Si2H6 adsorbed on Mo(110) precovered with 10.7 F per nm², 1.12 nm² cell by rev-vdW-DF2 (remark: the layer rearranges into a higher form than its reference, and a lower one may exist; an adsorbed state may be short-lived; it may split as it lands; the layer has a lower arrangement that the search missed) => shortest Si-Mo distance (adsorbate Si, surface Mo) 3.08 angstrom, shortest H-Mo distance (adsorbate H, surface Mo) 1.91 angstrom, length of the longest Si-H bond within the adsorbed species 1.60 angstrom, d_Si–Si of the adsorbed species 2.35 angstrom
W(110) (clean surface), reaction Ta(NMe2)5 → Ta(NMe2)4* + NMe2* (Ta(NMe2)5 = pentakis(dimethylamido)tantalum) at a full inhibitor layer of acetylacetone (enol) (bound by Hacac → C5H7O2* + ½ H2; 2.7 per nm²), supercell area 1.48 nm², p$_{gas}$ = 10 Pa by transition-state theory on r2SCAN+rVV10 (remark: not checked against measurements; from a constrained structure, not a true saddle; with estimated vibrations) => Arrhenius activation energy of the reaction from the adsorbed state at 250 °C 4.93 eV, log10(ν / s⁻¹) of the reaction out of the adsorbed state at 250 °C 9.6, log10(k/s⁻¹) from the adsorbed state at 250 °C -37.9, log10 of the probability of reaction per gas-surface collision at 250 °C -50.7
symmetric [010] tilt grain boundary on the (201) plane in rutile TiO$_2$ by DFT-PBEsol (remark: not checked against measurements; may depend on the cell's size) => γ$_{GB}$ 1.003 J m⁻²
diamond cubic Si (space group Fd-3m), Au on Si's site next to N on Si's site, charge 0, C3v symmetry, local vibrational mode: the only one, 2-fold degenerate by PBEsol at r2SCAN's lattice (remark: the ground state's spin is unsure; another spin is lower in r2SCAN) => vibrational wavenumber in the harmonic approximation using a cell with 64 sites and a single k point 616 cm^-1